Computed values

With HSEsol, we obtain for the TiPtGa (11-20) surface (#194) (8.7 Å film) a calculated band gap of 0.00 eV.
With r2SCAN+SOC, we obtain for a neutral Vac_Sn center (site 2 of 6) in ordered Sn0.6Ge0.4 (#8) (30-atom cell) a density of states within about 0.4 eV of the Fermi level of 0.265 states/eV per atom.
Calculations on Ga2Al2NP3 (#160) with mBEEF yield a calculated band gap of 0.56 eV.
With DFT (PBEsol), we obtain for a Ca_La center in LaFeIrSi2 (#119) (1 in 5) a substitution energy of 0.69 eV.